Simulation summary

| crystal | space group | system | method | remark | result |
|---|---|---|---|---|---|
| intermediate of the gas-phase oxidative addition Ru(cod)(CO)2 + HCl → RuH(cod)Cl(CO)2 | - | singlet, with both the old and the new bonds; cod: 1,5-cyclooctadiene | ωB97M-V//ωB97X-D3(BJ) | not checked against measurements | H(298 K) − ΣH(free reactants, 298 K) -31.2 kJ mol⁻¹ |
| interstitial O near the interface of nitrided SiO2 on Si(110) | - | 1.9 Å into the Si from interface 1, bonded to 2 Si at charge 0, Fermi level at the VBM of Si, against O2 molecules | HSE06 hybrid DFT | one site in one model; not checked against measurements | formation energy of the 0 charge state -2.72 eV |
| reaction Ru(CH2CHCHCH2)(PhEt)* → Ru(PhEt)* + CH2CHCHCH2* on Ru(0001) precovered with 7.5 O per nm² | - | 1.59 nm² cell, PhEt: ethylbenzene | optB88-vdW//rev-vdW-DF2 | the same calculation in rev-vdW-DF2 missed its lab check on clean surfaces' barriers; the barrier may be far too high, as the path may not begin at the reactant's lowest pose; DFT didn't follow the whole path; the saddle is mainly another motion than the bond's breaking | transition-state energy relative to the gas-phase reactant -0.34 eV; coverage-induced shift of the transition-state energy from its clean-surface value, both relative to the gas phase 2.32 eV |
| α-germanium | - | Ti interstitial defect (Ti_i), at the measured lattice, charge +1, spin 3/2, about Td symmetry, nucleus: Ge with 4 Ge at 2.43 to 2.45 Å, 5.0 Å from the atom with the most spin, mean of 4 alike | PBEsol on HSE06 geometries | the isotropic part lacks core polarization | a_iso(⁷³Ge) -6.73 MHz; ⁷³Ge axial hyperfine parameter b (defined by A∥ = a + 2b) 0.00 MHz |
| hexagonal lanthanum sesquioxide | - | Ta interstitial defect (Ta_i) | DD-RSH-CAM | - | nearest-neighbour distance dNN of Ta (neighbour: O), charge 0 2.26 Å; nearest-neighbour distance dNN of Ta (neighbour: O), charge -1 2.28 Å |
| the gas-phase insertion TaH3Cp2 + SiF2 → TaH2(SiHF2)Cp2 | - | - | ωB97X-D3(BJ) | - | d(Ta–H) of the broken bond in the product 3.46 Å; MBO of the broken Ta–H bond in the product 0.00; new Ta–Si bond length in the product 2.51 Å; product Mayer bond order for the newly created Ta–Si bond 0.95; new Si–H bond length in the product 1.49 Å; product Mayer bond order for the newly created Si–H bond 0.92 |
| reaction Ti(CH3)2(NH3)Cp2* → Ti(CH3)(NH3)Cp2* + CH3* on N/Ti-terminated TiN(100) | - | - | RPBE//rev-vdW-DF2 | this method puts whole depositions too far uphill | reaction energy with each species adsorbed separately -0.74 eV |
| a-InGaZnO (In:Ga:Zn = 1:4:1) | - | 14 O atoms (those within 4 Å of the defect) at an O vacancy (charge 0; the missing O was bonded to 1 In and 3 Ga; nearest metals Ga at 1.5 Å, Ga at 2.0 Å, Ga at 2.4 Å, In at 2.5 Å and Ga at 3.2 Å) | r2SCAN meta-GGA | not checked against measurements; a learned potential made the glass | initial-state contribution to the mean oxygen 1s binding-energy shift from the same atoms in the absence of the defect 0.02 eV |
| an adatom of Ti on free-standing monolayer WSe2 (2H) under 2% biaxial tension | - | - | r2SCAN+rVV10 | not checked against measurements | binding energy of the free neutral atom to the sheet (positive if bound) 2.66 eV |
| gas-phase ion-pair formation e⁻ + Mn(OH)(acac) → Mn(OH)⁺ + acac⁻ + e⁻ | - | acac: acetylacetonato | ωB97M-V//ωB97X-D3(BJ) | not checked against measurements | thermodynamic threshold (T = 0 K) 9.14 eV |
| beta-trisilicon tetranitride | P63/m | Rh atom occupying a Si lattice site (Rh_Si), charge +1, no free-carrier scattering, 1e20 defects/cm³ | r2SCAN + T-matrix and Boltzmann transport | this method missed its lab check on dopants that give free carriers; this method makes the pure crystal's conductivity far too high | average mass-only phonon-defect scattering rate at 2 THz 1.1 ns⁻¹; average mass-only phonon-defect scattering rate at 3 THz 10 ns⁻¹; average mass-only phonon-defect scattering rate at 4 THz 38 ns⁻¹; average mass-only phonon-defect scattering rate at 6 THz 180 ns⁻¹; average mass-only phonon-defect scattering rate at 8 THz 91 ns⁻¹; average mass-only phonon-defect scattering rate at 12 THz 63 ns⁻¹ |
| surface-fluorinated β-Ga2O3(010), 11.6 F nm⁻² | - | ligand transfer F* + SiCl2(CH3)2 → Cl* + SiFCl(CH3)2, which hands Cl to a top Ga atom (originally bonded to 3 F and 2 O), 1.37 nm² cell | ωB97M-V//r2SCAN+rVV10 | not checked against measurements; the surface is metastable, as it has a lower form | lowest bound-state energy found, referenced to the separated reactants -1.93 eV |
| antipolar o-HfO2 (Pbca) with 6.25% Sc cation substitution compensated by 1.56% vacancies on the O sublattice | - | clamped to the polar phase's (001) plane at +3% biaxial strain, in its own lowest orientation, one quasi-random Hf30Sc2O63 cell | r2SCAN+rVV10 | not checked against measurements | relative energy with respect to the ferroelectric Pca2_1 film -32.3 meV per formula unit |
| boron monoarsenide | F-43m | decohesion between adjacent (110) planes, cut between atomic planes 1.69 Å apart, with B and As outermost on both sides | PBEsol on rescaled r2SCAN geometries | not checked against measurements | Griffith work of fracture after relaxation in a 1×1 in-plane cell (both fracture surfaces together) 3.37 J/m2; unrelaxed cleavage energy (total for both faces) 5.00 J/m2; maximum traction under rigid separation (estimated at the r2SCAN peak-traction opening) 36.5 GPa |
| dried amorphous SiO2, with strained, exposed Si and 1.4 free OH per nm² | - | C atom (bonded to 2 H and 2 C; C-C 1.52 to 1.54 Å) of intact adsorbed (benzene)(1,3-cyclohexadiene)ruthenium, coverage 0.69 per nm² | HSE06 ΔSCF on r2SCAN+rVV10 geometries | not checked against measurements; one small patch, and a learned potential made the glass; the surface is metastable, as it has a lower form | core-level C 1s binding-energy shift (relative to C bonded to 2 H and 2 C in gaseous Ru(C6H6)(chd)) 1.16 eV |
| HfZrO4 | Pc | Sc on Hf's site next to Si on Hf's site, polar orthorhombic phase, Hf and Zr in alternate (001) planes, charge 0, spin 1/2, about C1 symmetry, nucleus: O with 1 Si at 1.88 Å, 1 Hf at 2.10 Å and 1 Zr at 2.24 Å, 2.21 Å from the atom with the most spin | DD-PBE0 on HSE06 geometries | a lower, rearranged state exists | isotropic ¹⁷O hyperfine constant A_iso -51.5 MHz; anisotropic part b of the ¹⁷O hyperfine interaction (A∥ = a_iso + 2b) -42.9 MHz; ¹⁷O quadrupolar coupling constant CQ -3.21 MHz; net spin within the atom's Voronoi cell 0.255 electrons |
| Pt(111) surface, no adsorbates or surface termination groups | - | reaction NMe2* → NMe* + CH3* (ligand's decomposition on a metal; following HNMe2 → NMe2* + H), 1.07 nm² cell | RPBE//r2SCAN+rVV10 | not checked against measurements; its electronic state is in doubt; the initial surface has a lower form | energy change of the reaction -0.09 eV; ΔEr to the product at the lowest-energy site found -0.56 eV |
| gaseous SbMe2(NHtBu) | - | name: (tert-butylamido)dimethylantimony | binary-encounter-Bethe (BEB) theory on G0W0 levels//ωB97X-D3(BJ) | not checked against measurements | electron-impact TICS at 10 eV 0.560 Å²; electron-impact TICS at 12 eV 1.59 Å²; electron-impact TICS at 15 eV 4.35 Å²; electron-impact TICS at 20 eV 10.4 Å²; electron-impact TICS at 30 eV 18.8 Å²; electron-impact TICS at 50 eV 25.1 Å² |
| inverse spinel dizinc stannate | P4122 | Gd atom occupying a Sn lattice site (Gd_Sn) | r2SCAN with HSE06 band edges | this method missed its lab check | highest stable charge state 1 e; lower limit of the stable charge states -1 e |
| Hf-O bond breaking in the cluster Hf(OH)3-OZr(OH)3, modelling doped or mixed HfO2, by OH⁻ in aqueous solution | - | 3 further explicit waters, etchant at 1 mol/L, hydrolysis | ωB97M-V/C-PCM//B3LYP-D4 | this method missed its lab check; the metal has fewer neighbors than in many solids, so may react far more easily than its film; the metal may hold too few waters; ωB97M-V's barriers on metals are below measured ones; forms with a further bridge, which can be much lower, were left out | Gibbs free energy barrier at 25 °C (largest rise from the reactants or any preceding minimum) 72.5 kJ mol⁻¹; log10 of the pseudo-first-order Eyring rate constant per bond in s⁻¹ at 25 °C and 1 mol/L etchant 0.1 |
| substitutional F on the O site in amorphous In-Ga-O (In:Ga = 1:5) | - | at an O site originally bonded to Ga at 1.82 Å, Ga at 1.85 Å, In at 2.13 Å | r2SCAN meta-GGA | a learned potential made the glass; not checked against measurements; one site in one model | Fermi level, counted upwards from the conduction band minimum, at which the ion takes two electrons and parts into a neutral O vacancy and a distant ion (charge +1) 0.37 eV |
| zinc blende cadmium(II) telluride | - | Pd atom occupying a Cd lattice site (Pd_Cd), net spin 2 μB at charge 0 and 1 μB at charge -1 | HISS | from an extrapolated curve; such barriers missed their lab check, and real ones can be far lower | ΔEb for electron capture, q = 0 (classical, from potential energy curves along the configuration coordinate) 0.83 eV; classical barrier for hole capture at charge state -1 (configuration-coordinate diagram) 0.37 eV |
| AlOs | Pm-3m | Hf diffusion via vacancies, on Al's site, paired with a vacancy of Al | optB86b-vdW on r2SCAN geometries | the same calculation in r2SCAN missed its lab check | activation energy for diffusion with a frozen-in vacancy concentration 3.93 eV |
| TaN(001)/amorphous Al2O3/TaN(001) with an excess of 4.8 O atoms nm⁻² | - | added C atom (bonded to 1 Ta at 1.82 Å and 2 Al at 1.94 to 2.10 Å; 2.1 Å into the amorphous Al2O3 from the electrode's outer plane) at C on O's site (2.1 Å into the amorphous Al2O3 from the electrode's outer plane) in a stack | PBEsol ΔSCF on r2SCAN geometries | atoms' shifts narrowly missed their lab check; one small model of the interface; the stack has a lower, rebuilt form; the oxide's binding energies are probably too high | C 1s BE (vs. EF, calibrated to one measured line) 281.22 eV |
| anatase titanium(IV) oxide | I41/amd | Ni atom occupying a Ti lattice site (Ni_Ti), charge -2, spin 1, about D2d symmetry, nucleus: Ti with 6 O at 1.86 to 2.03 Å, 2.99 Å from the atom with the most spin, mean of 4 alike | PBEsol on HSE06 geometries | - | net spin within the atom's Voronoi cell 0.004 electrons |
| interstitial Ga in densified vitreous SiO2 | - | charge +1, mean over cells | DD-PBE0 on r2SCAN geometries | not checked against measurements; the glass is a bond-switching model | barrier for 10 Å migration out of its deepest site 1.71 eV |
| Cl-decorated V_O near the interface between the (100) face of orthorhombic HfO2 and amorphous SiO2 | - | 0.3 Å into the orthorhombic HfO2 from interface 1 | HISS | one site in one model; the passivant doesn't stay bonded at the defect; includes a wider rearrangement of the stack; its depth differs with its charge; the same calculation in HSE06 missed its lab check | (+3/+1) charge transition level above the VBM of orthorhombic HfO2 2.06 eV |
| wurtzite gallium mononitride | P63mc | Fe–Mg complex (Fe_Ga–Mg_Ga), charge 0, spin 2, about Cs symmetry, nucleus: N with 1 Fe at 1.93 Å and 3 Ga at 1.96 to 1.98 Å, 1.93 Å from the atom with the most spin | HSE06 hybrid DFT | the sign means little, as η is near 1 | ¹⁴N nuclear quadrupole coupling constant -0.70 MHz; η 0.90 |
| (100) surface of Si0.5Ge0.5, reconstructed p(2×2) with buckled dimers and initially bare, after adsorbing 1.6 O per square nanometre | - | reaction O(g) → O(surface), 1.23 nm² cell | r2SCAN+rVV10 | this method missed its lab check on metals; a rebuilt layer, which a real surface needn't reach; one random arrangement of the alloy | mean ΔE_rxn from zero up to this coverage -6.72 eV |
| the aqueous cleavage of the Si-N bond of SiF3-N(SiH3)2 (a cluster model of silicon nitride) by water (helped by acetic acid) | - | 3 further explicit waters, etchant at 1 mol/L, associative path | r2SCAN-D4/SMD//B3LYP-D4 | this method missed its lab check | Gibbs free energy of the reactant complex relative to the separated reactants at 25 °C 26.5 kJ mol⁻¹; relative Gibbs energy of TS1 (Si-O formation, 25 °C, separated reactants taken as zero) 35.8 kJ mol⁻¹; G(first intermediate, adduct) − G(separated reactants) at 25 °C -1.0 kJ mol⁻¹; G(INT2, adduct) − G(separated reactants) at 25 °C 1.0 kJ mol⁻¹; ΔG‡ for H transfer via TS3 measured from the separated reactants at 25 °C 15.0 kJ mol⁻¹; Gibbs free energy of the third intermediate (adduct) relative to the separated reactants at 25 °C 4.7 kJ mol⁻¹ |
| perovskite CaTiO3 with 2 K at Ca sites and 2 Ta at Ti sites among 8 formula units | - | one quasi-random cell, stress-free, space group Cc, pseudocubic axes a ≤ b ≤ c | DFT (PBEsol) | not checked against measurements | unit-cell edge length a 3.854 Å; lattice constant b 3.854 Å; c-axis lattice constant 3.885 Å; volume per formula unit 57.71 Å^3 |
| B1 magnesium monoxide | - | N–N complex (N_O–N_O), charge +3, spin 1/2, about C2v symmetry, nucleus: N with 1 N at 1.19 Å and 6 Mg at 2.17 to 2.54 Å, part of the defect and with the most spin | r2SCAN on HSE06 geometries | in a test radical the isotropic part was over 25% off the all-electron value | isotropic hyperfine parameter A_iso of ¹⁴N 17.4 MHz; nitrogen-14 anisotropic hyperfine parameter (A∥ − a)/2 26.1 MHz |